Relaxed structures from a DFT study of these cases:
- C on O's site with added H near the interface of amorphous Al2O3 on amorphous InGaZnO4
- C on O's site near the interface of amorphous Al2O3 on amorphous InGaZnO4

They can include metastable forms and reference structures, such as a clean host or a free molecule. Learned potentials proposed many of the starting structures, and made any amorphous part.

A periodic cell (Al52CGa20HIn20O157Zn20, charge +3), relaxed in HSE06:
271
Lattice="11 0 0 0 11 0 0 0 25.6374" pbc="T T T"
O 7.458 9.352 0.153
O 0.475 10.064 0.205
In 2.429 3.882 0.43
O 5.71 7.076 0.643
In 9.427 9.651 0.557
Zn 3.413 0.57 0.72
Zn 6.318 10.677 0.782
Ga 5.567 5.17 1.02
In 3.607 7.466 1.015
O 5.771 3.1 1.12
O 1.431 7.764 1.137
O 3.732 5.332 1.203
O 9.036 4.064 1.254
In 0.081 6.23 1.449
Zn 10.686 3.074 1.54
O 10.92 1.161 1.591
O 3.391 9.797 1.554
O 2.907 2.212 1.672
Zn 1.518 9.591 1.872
O 0.833 4.441 2.318
O 5.677 0.236 2.437
O 9.232 6.593 2.469
O 8.927 10.351 2.473
Ga 6.006 2.053 2.57
Zn 8.265 4.88 2.84
O 6.305 5.352 2.809
O 4.298 7.654 3.026
Ga 10.394 0.268 3.104
H 8.46 8.328 3.162
O 7.621 1.759 3.365
Ga 2.934 2.041 3.476
C 9.012 7.47 3.548
O 0.496 9.739 3.518
In 4.304 9.832 3.485
O 1.013 6.77 3.697
O 4.757 2.581 3.874
Ga 1.371 4.874 4.024
O 2.961 0.336 4.076
Zn 4.985 4.594 4.076
In 6.088 7.21 4.093
In 7.493 10.743 4.132
Zn 2.867 7.148 4.236
Ga 10.766 8.083 4.236
O 6.127 9.252 4.313
O 9.263 4.219 4.387
O 1.807 3.028 4.508
O 10.348 1.246 4.638
O 3.233 5.239 4.612
O 8.153 6.889 4.556
Zn 8.676 2.429 4.763
Zn 1.722 10.219 5.041
O 3.087 8.82 5.15
O 6.311 4.052 5.473
Ga 5.593 2.344 5.635
Zn 0.149 2.942 5.701
O 8.825 10.042 5.655
O 6.697 0.921 5.825
O 0.818 4.93 5.873
In 8.332 5.061 5.976
O 10.958 8.312 6.045
O 5.367 6.797 6.062
In 2.75 4.06 6.41
O 4.021 2.279 6.585
In 9.957 0.449 6.726
O 9.401 2.531 6.699
Zn 0.411 6.533 6.813
O 1.032 10.765 6.78
In 4.152 8.272 6.883
In 8.913 8.395 6.957
Zn 2.617 0.977 7.196
O 1.368 2.645 7.282
O 9.422 6.36 7.284
O 4.392 10.365 7.257
Zn 5.712 5.436 7.485
O 1.967 7.546 7.617
In 6.508 10.852 7.669
O 7.487 4.517 7.792
Ga 0.984 9.15 7.781
O 7.113 8.819 7.875
O 4.061 4.483 7.951
O 8.546 0.397 8.316
O 6.111 1.916 8.516
In 8.126 2.584 8.47
Ga 4.427 2.726 8.563
O 10.303 8.927 8.581
Zn 8.578 5.57 9.036
O 4.33 8.298 8.996
O 3.366 1.171 9.064
In 0.398 3.084 9.065
Ga 3.989 10.2 9.111
O 2.098 9.727 9.251
O 0.037 1.062 9.363
O 6.011 6.11 9.372
O 9.528 3.833 9.546
Zn 2.396 7.552 9.569
In 6.363 8.178 9.728
O 5.732 10.442 9.828
Zn 1.718 0.429 10.079
O 1.853 3.969 10.111
O 8.437 7.093 10.237
Ga 10.115 7.94 10.178
In 9.462 0.209 10.38
O 4.61 3.416 10.384
O 0.597 6.93 10.426
Zn 6.104 1.32 10.522
Ga 4.811 5.284 10.476
O 8.014 1.74 10.559
O 3.307 6.403 10.812
Ga 2.986 2.993 11.275
O 9.799 9.391 11.307
O 2.165 1.405 11.645
In 9.166 3 11.738
In 1.316 5.369 11.694
O 3.396 9.343 11.867
Zn 7.591 6.364 12.012
Ga 4.255 7.524 12.036
O 5.922 8.493 11.962
O 5.494 5.947 12.125
O 5.238 1.246 12.229
O 10.968 3.73 12.26
O 10.128 1.038 12.352
O 8.12 4.609 12.447
Zn 4.993 10.353 12.37
O 2.904 4.203 12.613
Ga 0.89 1.232 12.951
Ga 9.808 8.964 13.11
O 8.302 7.819 13.244
Ga 2.272 9.099 13.328
O 0.525 8.261 13.44
Zn 4.405 4.898 13.506
O 3.246 7.345 13.534
Ga 5.975 2.007 13.692
O 7.85 2.171 13.735
O 0.638 5.595 13.696
Ga 6.68 8.468 13.804
O 1.463 10.735 13.864
O 5.912 3.799 14.043
Al 0.032 3.996 14.079
Al 7.739 4.092 14.091
O 6.222 10.213 14.08
O 0.766 2.388 14.338
O 9.5 10.027 14.57
Al 0.626 6.984 14.684
In 9.271 1.115 14.872
O 9.405 3.827 14.867
O 7.438 5.604 15.068
O 3.047 9.235 15.116
O 5.72 7.628 15.242
Al 3.61 7.515 15.346
O 5.316 1.465 15.372
O 4.112 5.699 15.373
O 10.162 7.259 15.604
Al 1.862 10.436 15.619
Al 6.146 10.937 15.688
O 3.022 3.382 15.793
O 1.95 6.774 15.781
Al 5.807 5.719 15.868
Al 9.788 9.003 16.024
Al 1.35 2.5 16.073
O 0.635 4.237 16.056
Al 2.422 5.036 16.073
Al 8.608 6.513 16.082
O 7.787 0.316 16.249
O 2.175 0.979 16.302
Al 4.564 2.772 16.394
O 8.157 8.285 16.356
O 0.406 9.676 16.393
O 10.472 1.879 16.523
Al 9.791 3.597 16.694
O 5.712 4.116 16.8
O 5.493 9.767 16.816
Al 6.483 8.242 16.944
O 8.046 2.811 17.245
O 8.912 5.16 17.217
O 3.934 7.673 17.286
O 6.653 6.408 17.384
Al 7.265 4.327 17.625
O 2.669 10.162 17.725
Al 7.856 1.161 17.799
O 2.47 5.201 17.842
Al 4.136 9.32 17.84
O 4.234 1.915 17.889
Al 2.576 1.036 18.132
O 1.489 2.569 18.062
Al 0.935 9.58 18.106
Al 2.693 6.871 18.302
O 10.283 3.525 18.537
O 1.338 7.938 18.581
O 10.164 9.087 18.617
O 6.442 0.536 18.678
Al 10.84 1.792 18.651
Al 1.133 4.295 18.653
O 6.716 8.503 18.726
O 9.269 0.825 18.793
O 0.807 0.21 18.867
O 0.101 5.728 19.002
Al 7.191 6.799 19.15
O 7.445 4.71 19.346
Al 9.433 5.045 19.28
Al 10.671 7.437 19.317
Al 5.03 1.478 19.421
O 8.918 6.819 19.374
O 4.523 9.346 19.626
Al 9.444 10.305 19.668
Al 6.347 9.965 19.792
O 3.324 0.845 19.866
O 3.477 6.724 19.894
O 1.915 4.224 20.311
O 5.939 6.385 20.347
O 5.871 2.804 20.389
O 0.402 1.937 20.49
O 7.957 10.14 20.521
Al 6.081 4.62 20.718
Al 4.82 7.76 20.692
Al 0.893 0.221 20.753
O 5.537 0.326 20.919
O 1.979 9.777 20.878
Al 3.681 10.417 20.942
Al 2.957 5.473 21.011
O 0.059 7.481 21.047
O 9.7 4.717 21.064
O 10.371 10.389 21.123
Al 1.306 3.031 21.464
O 6.165 8.751 21.467
Al 6.446 1.684 21.688
O 4.365 4.578 21.66
Al 0.108 5.784 21.849
Al 1.629 8.165 21.761
O 3.598 8.292 21.952
O 1.885 6.332 22.094
Al 7.595 9.496 22.109
O 8.15 2.116 22.172
Al 8.702 3.864 22.226
O 7.116 4.708 22.229
O 2.696 2.391 22.399
O 0.906 0.451 22.616
O 0.606 4.084 22.639
O 3.791 10.88 22.765
Al 4.096 3.323 22.882
Al 10.599 10.164 22.872
O 9.053 9.009 23.005
O 5.523 2.261 23.102
O 7.035 10.965 23.111
Al 2.424 0.867 23.282
O 0.746 8.819 23.304
O 10.251 6.056 23.379
Al 6.581 5.7 23.594
O 5.112 6.539 23.589
Al 4.111 7.926 23.573
Al 8.307 1.159 23.711
Al 5.295 10.772 23.682
O 9.218 3.777 23.94
Al 9.388 7.456 23.851
O 7.672 7.021 24.139
Al 10.94 4.333 24.232
O 5.337 9.089 24.244
O 9.809 0.333 24.273
O 3.988 3.401 24.651
O 2.829 8.026 24.744
O 2.117 0.84 24.966
O 7.448 1.948 25.041
Al 5.581 2.504 25.012
O 6.574 4.601 25.02
Al 1.068 8.41 25.035
Al 6.519 8.023 25.074
O 5.117 0.702 25.216
O 0.354 2.782 25.249
Al 0.396 0.955 25.441
Ga 8.129 3.632 25.423
O 0.908 5.264 25.401
O 10.211 7.847 25.391

A periodic cell (Al52CGa20HIn20O157Zn20, charge +3), relaxed in HSE06:
271
Lattice="11 0 0 0 11 0 0 0 25.6374" pbc="T T T"
O 7.568 9.351 0.164
O 0.627 10.127 0.208
In 2.596 3.877 0.38
In 9.54 9.784 0.474
Zn 3.513 0.556 0.706
O 5.842 7.076 0.658
Zn 6.437 10.687 0.818
O 5.726 2.959 1.039
Ga 5.681 5.14 0.99
In 3.784 7.523 1.087
O 1.592 7.858 1.146
O 3.84 5.36 1.193
O 9.079 3.884 1.293
In 0.369 6.255 1.347
Zn 10.805 3.076 1.494
O 0.027 1.165 1.607
O 2.91 2.192 1.632
O 3.532 9.798 1.597
O 9.304 6.59 1.782
Zn 1.628 9.689 1.903
O 0.89 4.466 2.277
H 7.607 7.371 2.422
O 8.909 10.484 2.422
O 5.873 0.176 2.548
Ga 5.964 2.052 2.565
C 8.685 7.276 2.603
O 6.428 5.031 2.689
Zn 8.12 4.084 2.943
Ga 10.362 0.376 3.127
O 4.52 7.642 3.163
Ga 2.88 2.047 3.445
O 7.608 2.058 3.369
O 0.477 9.806 3.481
O 1.032 6.793 3.595
O 9.16 7.873 3.608
In 4.362 9.799 3.577
O 4.689 2.557 3.833
Zn 5.003 4.667 3.94
O 2.94 0.319 3.993
Ga 1.387 4.875 3.988
In 7.521 10.78 4.117
Ga 10.949 8.141 4.195
Zn 3.014 7.101 4.276
O 1.716 3.008 4.463
O 3.212 5.185 4.522
O 9.127 4.198 4.615
O 6.101 9.382 4.647
O 10.206 1.307 4.678
In 6.224 7.319 4.716
Zn 1.702 10.305 5.036
Zn 8.408 2.39 5.125
O 2.962 8.824 5.128
O 6.066 4.093 5.521
Ga 5.448 2.371 5.605
Zn 10.952 3.071 5.624
O 8.772 10.132 5.734
O 6.732 1.077 5.801
O 0.806 4.99 5.814
In 7.954 5.338 5.881
O 10.837 8.284 5.976
O 4.903 6.784 6.266
In 2.688 4.04 6.362
O 3.905 2.235 6.568
Zn 0.282 6.534 6.803
O 0.977 10.748 6.78
In 9.935 0.484 6.865
O 9.39 2.509 6.877
In 3.854 8.336 7.009
In 8.832 8.446 6.978
Zn 2.486 1.015 7.229
O 1.248 2.673 7.211
O 9.332 6.409 7.277
O 4.288 10.397 7.313
Zn 5.542 5.431 7.559
In 6.423 10.865 7.635
O 1.823 7.587 7.67
O 7.37 4.547 7.774
Ga 0.892 9.193 7.848
O 6.993 8.823 7.859
O 3.908 4.436 7.975
O 8.409 0.38 8.369
O 6.006 1.909 8.509
In 8.004 2.639 8.503
Ga 4.329 2.718 8.572
O 10.204 8.967 8.582
In 0.28 3.122 8.979
Zn 8.499 5.598 8.979
O 3.252 1.198 9.088
O 4.192 8.36 9.113
Ga 3.904 10.262 9.193
O 10.911 1.068 9.255
O 1.986 9.773 9.299
O 5.885 6.13 9.407
O 9.448 3.884 9.569
Zn 2.292 7.608 9.661
In 6.261 8.197 9.723
O 5.656 10.47 9.874
Zn 1.567 0.489 10.068
O 1.738 3.936 10.106
O 8.342 7.11 10.215
Ga 10.015 7.951 10.181
In 9.355 0.231 10.371
O 4.538 3.407 10.396
O 0.506 6.954 10.443
Zn 6.034 1.351 10.531
Ga 4.72 5.274 10.518
O 7.935 1.799 10.571
O 3.212 6.393 10.851
Ga 2.899 2.986 11.26
O 9.735 9.411 11.302
O 2.108 1.389 11.639
In 9.135 3.043 11.719
In 1.259 5.367 11.685
O 3.373 9.342 11.866
Zn 7.535 6.375 11.997
Ga 4.214 7.519 12.049
O 5.891 8.478 11.979
O 5.431 5.939 12.147
O 10.103 1.055 12.283
O 5.206 1.247 12.254
O 10.931 3.741 12.284
Zn 4.989 10.348 12.353
O 8.091 4.636 12.462
O 2.859 4.19 12.605
Ga 0.842 1.224 12.946
Ga 9.789 8.974 13.102
O 8.29 7.821 13.243
Ga 2.255 9.114 13.327
O 0.51 8.273 13.426
Zn 4.364 4.86 13.518
O 3.21 7.357 13.55
Ga 5.972 2.006 13.698
O 7.847 2.182 13.739
O 0.635 5.599 13.702
Ga 6.671 8.473 13.805
O 1.442 10.742 13.866
O 5.898 3.799 14.06
Al 0.02 4.002 14.091
Al 7.728 4.097 14.1
O 6.231 10.22 14.082
O 0.72 2.369 14.344
O 9.509 10.052 14.561
Al 0.635 6.998 14.672
In 9.274 1.145 14.887
O 9.397 3.826 14.882
O 7.441 5.606 15.079
O 3.049 9.252 15.112
O 5.724 7.629 15.248
Al 3.604 7.526 15.348
O 5.33 1.468 15.383
O 4.11 5.707 15.37
O 10.171 7.274 15.591
Al 1.864 10.449 15.611
Al 6.165 10.943 15.691
O 3.031 3.386 15.776
O 1.947 6.786 15.789
Al 5.807 5.728 15.867
O 0.644 4.238 16.045
Al 9.798 9.016 16.006
Al 1.358 2.502 16.068
Al 2.425 5.043 16.062
Al 8.623 6.521 16.073
O 7.807 0.328 16.252
O 2.191 0.986 16.294
O 8.17 8.294 16.348
Al 4.579 2.786 16.386
O 0.416 9.684 16.391
O 10.486 1.888 16.547
Al 9.804 3.61 16.704
O 5.722 4.13 16.807
O 5.516 9.77 16.818
Al 6.5 8.242 16.941
O 8.064 2.83 17.25
O 8.942 5.18 17.218
O 3.95 7.68 17.276
O 6.675 6.408 17.389
Al 7.285 4.353 17.619
O 2.693 10.171 17.723
Al 7.884 1.178 17.8
O 2.488 5.205 17.828
Al 4.157 9.325 17.836
O 4.257 1.928 17.883
Al 2.605 1.043 18.121
O 1.516 2.575 18.053
Al 0.96 9.581 18.099
Al 2.718 6.872 18.293
O 10.313 3.539 18.543
Al 10.868 1.8 18.639
O 1.371 7.944 18.585
O 10.201 9.09 18.627
O 6.473 0.539 18.667
Al 1.165 4.298 18.654
O 6.753 8.503 18.719
O 9.296 0.842 18.796
O 0.835 0.211 18.859
O 0.143 5.733 19.03
Al 7.234 6.806 19.15
O 7.492 4.715 19.345
Al 9.469 5.054 19.291
Al 10.71 7.446 19.334
Al 5.067 1.486 19.407
O 8.958 6.828 19.39
O 4.562 9.343 19.618
Al 9.495 10.322 19.663
Al 6.392 9.963 19.781
O 3.361 0.852 19.858
O 3.527 6.722 19.871
O 1.984 4.21 20.288
O 5.991 6.382 20.349
O 5.935 2.793 20.379
O 0.45 1.937 20.478
O 8.006 10.144 20.506
Al 0.953 0.223 20.74
Al 6.143 4.617 20.715
Al 4.87 7.755 20.677
O 5.578 0.317 20.9
O 2.047 9.778 20.874
Al 3.743 10.428 20.923
Al 3.019 5.464 20.985
O 9.744 4.728 21.075
O 0.115 7.492 21.063
O 10.428 10.399 21.116
Al 1.379 3.019 21.439
O 6.222 8.746 21.445
O 4.429 4.566 21.624
Al 6.519 1.656 21.66
Al 0.171 5.782 21.842
Al 1.714 8.157 21.754
O 3.667 8.248 21.96
O 1.947 6.317 22.07
Al 7.67 9.463 22.082
O 8.223 2.091 22.157
Al 8.766 3.843 22.224
O 7.177 4.682 22.232
O 2.775 2.373 22.358
O 0.967 0.461 22.612
O 0.672 4.069 22.606
Al 4.18 3.302 22.833
O 3.864 10.849 22.753
Al 10.681 10.147 22.852
O 9.137 8.987 22.972
O 5.591 2.218 23.073
O 7.107 10.93 23.08
Al 2.506 0.856 23.249
O 0.873 8.848 23.289
O 10.357 6.048 23.404
Al 6.681 5.677 23.611
O 5.193 6.476 23.597
Al 4.208 7.873 23.574
Al 8.372 1.114 23.68
Al 5.374 10.709 23.66
O 9.296 3.775 23.934
Al 9.498 7.46 23.856
O 7.778 7.008 24.14
Al 0.032 4.319 24.201
O 5.455 9.034 24.212
O 9.863 0.28 24.282
O 4.08 3.382 24.594
O 2.962 8.044 24.77
O 2.247 0.869 24.94
O 7.516 1.903 25.002
Al 5.646 2.425 24.963
O 6.682 4.578 25.036
Al 1.215 8.491 25.025
Al 6.641 8.019 25.08
O 5.208 0.621 25.205
O 0.425 2.769 25.213
O 1.082 5.226 25.33
O 10.368 7.955 25.338
Ga 8.215 3.575 25.414
Al 0.545 0.981 25.459

A periodic cell (Al52CGa20HIn20O157Zn20, charge +2, net moment 1 μB), relaxed in HSE06:
271
Lattice="11 0 0 0 11 0 0 0 25.6374" pbc="T T T"
O 7.593 9.389 0.169
O 0.403 10.04 0.219
In 2.54 3.876 0.442
O 5.776 7.125 0.617
Zn 3.47 0.567 0.688
Zn 6.538 10.79 0.81
Ga 5.643 5.223 1.031
In 3.697 7.54 1.024
In 9.502 9.297 0.951
O 5.813 3.116 1.106
O 1.526 7.822 1.12
O 3.804 5.382 1.191
O 9.027 3.944 1.316
In 0.307 6.189 1.325
Zn 10.735 3.06 1.5
O 10.981 1.161 1.599
O 3.426 9.816 1.568
O 2.982 2.2 1.66
Zn 1.543 9.684 1.84
O 9.354 6.49 2.143
O 0.938 4.397 2.247
O 5.73 0.266 2.434
Ga 5.988 2.096 2.583
O 8.835 10.524 2.55
C 9.284 7.681 2.724
O 6.367 5.389 2.818
Zn 8.268 4.857 2.853
H 8.262 7.989 2.957
Ga 10.37 0.355 3.12
O 4.376 7.672 3.066
O 7.55 1.883 3.489
Ga 2.931 2.047 3.471
O 0.485 9.816 3.463
In 4.296 9.861 3.51
O 1.013 6.737 3.573
O 4.734 2.622 3.876
Zn 5 4.651 4.042
Ga 1.374 4.861 3.99
Ga 10.753 8.088 4.001
O 2.943 0.353 4.103
Zn 2.876 7.139 4.198
In 7.442 10.833 4.194
In 6.065 7.296 4.35
O 9.236 4.339 4.433
O 6.059 9.357 4.449
O 1.781 3.021 4.485
O 3.216 5.227 4.55
O 10.339 1.309 4.666
Zn 8.711 2.524 4.8
Zn 1.647 10.227 5.031
O 2.989 8.826 5.104
O 7.873 6.977 5.229
O 6.203 4.129 5.547
Ga 5.557 2.401 5.644
Zn 0.161 2.937 5.723
O 8.752 10.119 5.69
O 0.836 4.95 5.843
O 10.76 8.203 5.8
O 6.624 0.967 5.895
In 8.27 5.12 6.063
O 5.046 6.795 6.142
In 2.741 4.085 6.393
O 3.986 2.306 6.594
O 9.393 2.554 6.747
Zn 0.338 6.573 6.748
In 8.753 8.276 6.737
In 9.883 0.451 6.779
O 0.96 10.755 6.782
In 3.928 8.314 6.929
Zn 2.64 0.94 7.172
O 1.365 2.641 7.283
O 4.235 10.403 7.296
O 9.492 6.311 7.429
Zn 5.631 5.449 7.479
O 1.845 7.648 7.608
In 6.441 10.856 7.686
O 7.42 4.522 7.865
O 7.059 8.849 7.867
Ga 0.896 9.237 7.884
O 3.979 4.492 7.995
O 8.468 0.444 8.365
In 8.06 2.6 8.495
O 10.188 8.953 8.502
O 6.04 1.925 8.564
Ga 4.36 2.739 8.582
In 0.349 3.106 9.022
O 4.226 8.34 9.044
O 3.3 1.193 9.094
Zn 8.594 5.564 9.063
Ga 3.914 10.231 9.177
O 2.005 9.764 9.333
O 10.962 1.09 9.386
O 5.907 6.146 9.354
O 9.491 3.818 9.588
Zn 2.305 7.592 9.598
In 6.304 8.187 9.689
O 5.673 10.458 9.847
Zn 1.648 0.499 10.092
O 1.786 3.979 10.115
Ga 10.022 7.965 10.097
O 8.358 7.108 10.239
In 9.384 0.228 10.396
O 4.549 3.433 10.407
O 0.515 6.968 10.412
Zn 6.044 1.353 10.536
Ga 4.729 5.301 10.452
O 7.96 1.756 10.616
O 3.228 6.421 10.822
Ga 2.923 3.024 11.289
O 9.763 9.404 11.281
O 2.137 1.424 11.668
In 9.146 3.028 11.738
In 1.261 5.4 11.675
O 3.386 9.36 11.864
Zn 7.541 6.376 11.99
Ga 4.23 7.537 12.022
O 5.904 8.497 11.968
O 5.445 5.955 12.1
O 5.205 1.257 12.254
O 10.949 3.737 12.266
O 10.091 1.047 12.436
Zn 4.998 10.358 12.364
O 8.096 4.633 12.45
O 2.855 4.237 12.623
Ga 0.875 1.239 12.974
Ga 9.799 8.956 13.081
O 8.294 7.816 13.238
Ga 2.27 9.116 13.328
O 0.525 8.277 13.428
Zn 4.38 4.91 13.492
O 3.24 7.361 13.534
Ga 5.954 2.031 13.7
O 7.822 2.198 13.748
O 0.606 5.62 13.68
Ga 6.676 8.474 13.794
O 1.464 10.746 13.878
O 5.893 3.826 14.052
Al 0.038 4.01 14.076
Al 7.733 4.101 14.091
O 6.232 10.222 14.076
O 0.81 2.424 14.334
O 9.503 10.018 14.549
Al 0.633 7 14.673
In 9.279 1.114 14.817
O 9.41 3.833 14.857
O 7.445 5.607 15.073
O 3.06 9.246 15.112
O 5.727 7.632 15.239
Al 3.617 7.524 15.341
O 5.323 1.473 15.385
O 4.116 5.711 15.371
O 10.173 7.266 15.6
Al 1.878 10.444 15.626
Al 6.163 10.946 15.683
O 3.039 3.393 15.8
O 1.956 6.783 15.77
Al 5.812 5.718 15.862
Al 9.798 9.009 16.004
Al 1.367 2.511 16.068
O 0.648 4.252 16.05
Al 2.431 5.047 16.069
Al 8.621 6.518 16.077
O 7.808 0.323 16.231
O 2.195 0.989 16.299
O 8.17 8.289 16.35
Al 4.574 2.779 16.406
O 0.418 9.678 16.385
O 10.485 1.883 16.493
Al 9.8 3.595 16.68
O 5.72 4.123 16.808
O 5.513 9.772 16.809
Al 6.498 8.244 16.935
O 8.058 2.819 17.238
O 8.929 5.164 17.21
O 3.951 7.678 17.281
O 6.666 6.411 17.38
Al 7.279 4.335 17.62
O 2.69 10.161 17.71
Al 7.879 1.166 17.783
O 2.489 5.21 17.837
Al 4.159 9.325 17.837
O 4.247 1.919 17.901
O 1.508 2.577 18.049
Al 2.591 1.036 18.13
Al 0.953 9.576 18.096
Al 2.72 6.875 18.304
O 10.3 3.527 18.522
Al 10.863 1.799 18.64
Al 1.157 4.298 18.649
O 1.357 7.933 18.565
O 10.192 9.091 18.619
O 6.466 0.542 18.666
O 6.745 8.508 18.715
O 0.838 0.215 18.838
O 9.296 0.831 18.773
O 0.126 5.726 19.007
Al 7.216 6.805 19.141
O 7.468 4.714 19.34
Al 9.453 5.046 19.269
Al 10.694 7.439 19.313
Al 5.053 1.476 19.428
O 8.943 6.823 19.358
O 4.555 9.348 19.618
Al 9.478 10.319 19.66
Al 6.38 9.967 19.786
O 3.337 0.837 19.876
O 3.507 6.73 19.892
O 1.96 4.216 20.297
O 5.969 6.388 20.339
O 5.904 2.803 20.389
O 0.444 1.938 20.459
O 7.991 10.158 20.509
Al 0.952 0.218 20.721
Al 6.114 4.624 20.723
Al 4.858 7.763 20.69
O 2.015 9.75 20.834
O 5.565 0.327 20.907
O 9.717 4.724 21.047
Al 2.992 5.471 21.005
O 0.087 7.482 21.04
Al 3.712 10.399 20.952
O 10.417 10.409 21.102
Al 1.358 3.01 21.446
O 6.214 8.757 21.447
O 4.4 4.572 21.642
Al 6.491 1.676 21.683
Al 0.136 5.777 21.828
Al 1.659 8.168 21.753
O 3.647 8.316 21.948
O 1.916 6.334 22.079
Al 7.645 9.503 22.099
O 8.184 2.144 22.15
Al 8.733 3.888 22.229
O 7.147 4.731 22.238
O 2.743 2.404 22.414
O 1.002 0.452 22.549
O 0.623 4.064 22.594
O 3.846 10.886 22.776
Al 4.152 3.327 22.877
Al 10.642 10.209 22.857
O 9.108 9.018 22.978
O 5.57 2.259 23.098
O 7.087 10.988 23.081
Al 2.472 0.87 23.291
O 10.273 6.04 23.348
O 0.795 8.853 23.284
O 5.127 6.514 23.535
Al 6.627 5.736 23.606
Al 4.18 7.937 23.567
Al 8.379 1.181 23.682
Al 5.357 10.781 23.687
Al 9.454 7.469 23.824
O 9.249 3.78 23.945
O 9.915 0.428 24.138
O 7.722 7.062 24.134
Al -0.001 4.273 24.203
O 5.431 9.092 24.219
O 4.05 3.388 24.647
O 2.898 8.083 24.733
O 2.108 0.775 24.968
O 7.491 1.939 25.026
Al 5.632 2.49 25.012
O 6.647 4.649 25.041
Al 1.121 8.459 25.014
Al 6.625 8.095 25.098
O 5.187 0.692 25.229
O 0.358 2.749 25.223
O 1.059 5.205 25.297
Al 0.355 0.915 25.415
Ga 8.168 3.626 25.435
O 10.335 7.759 25.351
